We ran ωB97M-V//ωB97X-D3(BJ) on the gas-phase dissociation SiPhF2⁻ → SiF2 + Ph⁻ (remark: not checked against measurements) and found that its dissociation energy D_0 is 2.89 eV.
When loss of F⁺ from gas-phase SiF2⁺ leaving neutral SiF is calculated with ωB97M-V//ωB97X-D3(BJ) (remark: not checked against measurements), the dissociation energy D_0 is 13.31 eV.
We ran ωB97M-V//ωB97X-D3(BJ) on the gas-phase dissociation GaEtCl⁻ → GaEt + Cl⁻ (remark: not checked against measurements) and found that its dissociation energy D_0 is 1.29 eV.
We ran ωB97M-V//ωB97X-D3(BJ) on the gas-phase dissociation AuMe⁺ → Au + CH3⁺ (remark: not checked against measurements) and found that its dissociation energy D_0 is 3.05 eV.
When loss of Cl⁻ from gaseous TiCl4(AsH3)⁻ to give TiCl3(AsH3) is calculated with ωB97M-V//ωB97X-D3(BJ) (remark: not checked against measurements; far from the other functionals), the dissociation energy D_0 is 2.61 eV.
When the HfS⁻ + S dissociation channel of isolated HfS2⁻ is calculated with ωB97M-V//ωB97X-D3(BJ) (remark: not checked against measurements), the dissociation energy D_0 is 5.83 eV.
When the gas-phase dissociation Al(MeCp)Me⁻ (rearranged) → AlMe + MeCp⁻ is calculated with ωB97M-V//ωB97X-D3(BJ) (remark: not checked against measurements), the dissociation energy D_0 is 1.33 eV.
When the gas-phase dissociation Co(NMe2)⁺ → Co + NMe2⁺ is calculated with ωB97M-V//ωB97X-D3(BJ) (remark: not checked against measurements; a ground state's spin is unsure; the ion is taken intact, though it has a lower isomer), the dissociation energy D_0 is 4.51 eV.
We ran ωB97M-V//ωB97X-D3(BJ) on the gas-phase dissociation OsO3F⁺ → OsO3⁺ + F (remark: not checked against measurements; unsure, as CCSD(T) disagrees) and found that its dissociation energy D_0 is 4.21 eV.
When the gas-phase dissociation MoClBr⁻ → MoBr⁻ + Cl is calculated with ωB97M-V//ωB97X-D3(BJ) (remark: not checked against measurements), the dissociation energy D_0 is 5.13 eV.
We ran ωB97M-V//ωB97X-D3(BJ) on the gas-phase dissociation GeCl2(OEt)⁺ → GeCl(OEt) + Cl⁺ (remark: not checked against measurements) and found that its dissociation energy D_0 is 6.87 eV.
When the gas-phase dissociation AsH2(CF3)⁺ → AsH(CF3) + H⁺ is calculated with ωB97M-V//ωB97X-D3(BJ) (remark: not checked against measurements), the dissociation energy D_0 is 6.50 eV.
We ran ωB97M-V//ωB97X-D3(BJ) on the gas-phase dissociation Ni(vtms)(CO)2⁺ → Ni(vtms)(CO) + CO⁺ (vtms: vinyltrimethylsilane) (remark: not checked against measurements; the double hybrid and the other functionals disagree) and found that its dissociation energy D_0 is 8.59 eV.
When the gas-phase dissociation AsH2(OtBu)⁺ → AsH(OtBu) + H⁺ is calculated with ωB97M-V//ωB97X-D3(BJ) (remark: not checked against measurements; the ion is at best metastable), the dissociation energy D_0 is 7.61 eV.
When Cl loss from TeHCl⁺ to give TeH⁺ in the gas phase is calculated with ωB97M-V//ωB97X-D3(BJ) (remark: not checked against measurements), the dissociation energy D_0 is 2.62 eV.
We ran ωB97M-V//ωB97X-D3(BJ) on gas-phase fragmentation of the PtBr⁻ anion to Pt⁻ and atomic Br (remark: not checked against measurements; unsure, as CCSD(T) disagrees; includes a large, rough spin-orbit shift) and found that its dissociation energy D_0 is 3.19 eV.
We ran ωB97M-V//ωB97X-D3(BJ) on the gas-phase dissociation CH2BrI⁺ (rearranged) → CH2Br⁺ + I (remark: not checked against measurements) and found that its dissociation energy D_0 is 1.17 eV.
We ran ωB97M-V//ωB97X-D3(BJ) on loss of H⁺ from gas-phase SiH(NH2)3⁺ leaving neutral Si(NH2)3 (remark: not checked against measurements) and found that its dissociation energy D_0 is 8.79 eV.
We ran ωB97M-V//ωB97X-D3(BJ) on the gas-phase dissociation SiClBr2I⁻ → SiBr2I⁻ + Cl (remark: not checked against measurements) and found that its dissociation energy D_0 is 2.62 eV.
When the gas-phase dissociation SiH(NMe2)2⁺ → SiH(NMe2) + NMe2⁺ is calculated with ωB97M-V//ωB97X-D3(BJ) (remark: not checked against measurements; a ground state's spin is unsure; the ion is taken intact, though it has a lower isomer), the dissociation energy D_0 is 5.56 eV.
We ran ωB97M-V//ωB97X-D3(BJ) on the gas-phase dissociation Mo(NtBu)(NMe2)⁻ → Mo(NMe2)⁻ + NtBu (remark: not checked against measurements) and found that its dissociation energy D_0 is 4.82 eV.
When gas-phase decomposition of the C2F5⁻ anion to CF2⁻ and neutral CF3 (parent molecule: pentafluoroethyl radical) is calculated with ωB97M-V//ωB97X-D3(BJ) (remark: not checked against measurements), the dissociation energy D_0 is 4.16 eV.
We ran ωB97M-V//ωB97X-D3(BJ) on the gas-phase fragmentation [Mo(PH3)]⁺ → Mo⁺ + PH3 (remark: not checked against measurements) and found that its dissociation energy D_0 is 1.55 eV.
We ran ωB97M-V//ωB97X-D3(BJ) on loss of F⁺ from gas-phase SiFCl2I⁺ leaving neutral SiCl2I (remark: not checked against measurements) and found that its dissociation energy D_0 is 14.05 eV.
We ran ωB97M-V//ωB97X-D3(BJ) on the gas-phase dissociation Si(iBu)F3⁻ → Si(iBu)F2 + F⁻ (remark: not checked against measurements; the ion is at best metastable; a dipole-bound anion wouldn't show in this basis) and found that its dissociation energy D_0 is 2.87 eV.
We ran ωB97M-V//ωB97X-D3(BJ) on the gas-phase dissociation CH2FCH2⁻ (in loosely held pieces) → CH2FCH⁻ (as loosely held pieces) + H (parent molecule: 2-fluoroethyl radical) (remark: not checked against measurements) and found that its dissociation energy D_0 is 4.42 eV.
We ran ωB97M-V//ωB97X-D3(BJ) on the gas-phase dissociation CH2C≡CH⁻ → CHCCH + H⁻ (parent molecule: propargyl radical) (remark: not checked against measurements) and found that its dissociation energy D_0 is 4.23 eV.
When the gas-phase dissociation TaBr⁻ → Ta + Br⁻ is calculated with ωB97M-V//ωB97X-D3(BJ) (remark: not checked against measurements; an atom's spin-orbit lowering may be too small), the dissociation energy D_0 is 1.53 eV.
We ran ωB97M-V//ωB97X-D3(BJ) on the gas-phase dissociation Rh(chd)⁺ → Rh + chd⁺ (chd: 1,3-cyclohexadiene) (remark: not checked against measurements; unsure, as CCSD(T) disagrees; a ground state's spin is unsure; an atom's spin-orbit lowering may be too small) and found that its dissociation energy D_0 is 4.11 eV.
We ran ωB97M-V//ωB97X-D3(BJ) on the gas-phase dissociation GaMePh⁺ → GaPh + CH3⁺ (remark: not checked against measurements) and found that its dissociation energy D_0 is 5.30 eV.
When the gas-phase dissociation ZrF4(thf)⁺ (in loosely held pieces) → ZrF4⁺ + THF (thf: tetrahydrofuran) is calculated with ωB97M-V//ωB97X-D3(BJ) (remark: not checked against measurements), the dissociation energy D_0 is 4.86 eV.
When the SiBr⁻ + Cl dissociation channel of isolated SiClBr⁻ is calculated with ωB97M-V//ωB97X-D3(BJ) (remark: not checked against measurements), the dissociation energy D_0 is 4.47 eV.